Simulation summary

PBE0-D3(BJ) on r2SCAN+rVV10 geometries predicts that the reaction In-O + HF → In-F + H-O of one molecule with one In-O bond in non-crystalline InGaZnO₄ (at one 2.1 Å bond picked for a low product, with the attacked In bonded to 5 O, and the leaving O to 2 In and 2 Zn at angles of 101°, 119° and 128° to the bond) (remark: a learned potential made the glass; the molecule falls apart with no barrier; the attacked bond doesn't fully break) has a computed Γ-point band gap of the product supercell of 3.33 eV. PBE0-D3(BJ) on r2SCAN+rVV10 geometries predicts that the reaction Hf-O + NH3 → Hf-NH2 + H-O of one molecule with one Hf-O bond in amorphous Hf2Si2O5N2 (at one 2.33 Å bond picked as typical, with the attacked Hf bonded to 5 O and 2 N, and the leaving O to 1 Si and 2 Hf at angles of 87° and 108° to the bond) (remark: a learned potential made the glass) has a computed band gap Eg at Γ of the pristine host (no molecule present) of 4.96 eV and a computed Eg(Γ) of the cell in the reactant complex of 5.19 eV. PBE0-D3(BJ) on r2SCAN+rVV10 geometries gives the reaction Mg-O + NH3 → Mg-NH2 + H-O of one molecule with one Mg-O bond in non-crystalline MgSiO₃ (site: one bond selected for low TS energy, length: 1.91 Å, attacked Mg neighbours: 5 O, leaving O neighbours: 1 Si + 2 Mg, angles to the bond at O: 88°, 170°) (remark: a learned potential made the glass) a computed band gap Eg at Γ of the pristine host (no molecule present) of 6.18 eV and a computed Eg(Γ) of the cell in the reactant complex of 6.36 eV. PBE0-D3(BJ) on r2SCAN+rVV10 geometries gives the reaction Zr-O + NH3 → Zr-NH2 + H-O of one molecule with one Zr-O bond in amorphous Zr2Al2O7 (at one 2.17 Å bond picked for a low transition state, with the attacked Zr bonded to 7 O, and the leaving O to 1 Al and 2 Zr at angles of 99° and 138° to the bond) (remark: a learned potential made the glass) a computed band gap Eg at Γ of the pristine host (no molecule present) of 5.81 eV and a computed Eg(Γ) of the cell in the reactant complex of 5.83 eV. r2SCAN+rVV10 gives the reaction Si-O + HCl → Si-Cl + H-O of one molecule with one Si-O bond in low-density non-crystalline SiO₂ (local geometry of one site selected for a low transition state: Si–O 1.62 Å, Si–O–Si 123°, 4 O nearest neighbours at the attacked Si, 2 Si at the leaving O) (remark: the glass is a bond-switching model) a computed band gap Eg at Γ of the pristine host (no molecule present) of 6.31 eV and a computed Eg(Γ) of the cell in the reactant complex of 6.02 eV. PBE0-D3(BJ) on r2SCAN+rVV10 geometries gives the reaction Ta-N + HBr → Ta-Br + H-N of one molecule with one Ta-N bond in non-crystalline Ta₃N₅ (local geometry of one site selected for a low transition state: Ta–N 1.93 Å, Ta–N–Ta 145°, 6 N nearest neighbours at the attacked Ta, 2 Ta at the leaving N) (remark: a learned potential made the glass; the molecule falls apart with no barrier; the attacked bond doesn't fully break) a computed Γ-point band gap of the product supercell of 2.99 eV. PBE0-D3(BJ) on r2SCAN+rVV10 geometries gives the reaction Si-H + HCl → Si-Cl + H2 of one molecule with one Si-H bond in H₁₂Si₁₀₈ model of a-Si:H with 10% H (typical bond of 1.49 Å, target Si with 2 H and 2 Si neighbours, departing H with 1 Si neighbours) (remark: a learned potential made the glass) a computed band gap Eg at Γ of the pristine host (no molecule present) of 2.33 eV, a computed Eg(Γ) of the cell in the reactant complex of 2.32 eV, a computed transition-state band gap at Γ of 2.31 eV and a computed Γ-point band gap of the product supercell of 2.31 eV. PBE0-D3(BJ) on r2SCAN+rVV10 geometries predicts that the reaction Ta-O + H2S → Ta-SH + H-O of one molecule with one Ta-O bond in non-crystalline Ta₂O₅ (site selected as typical, Ta–O distance 1.9 Å, first shell of 6 O for the attacked Ta and 2 Ta for the leaving O, Ta–O–Ta = 141°) (remark: a learned potential made the glass) has a computed band gap Eg at Γ of the pristine host (no molecule present) of 5.52 eV and a computed Eg(Γ) of the cell in the reactant complex of 5.26 eV.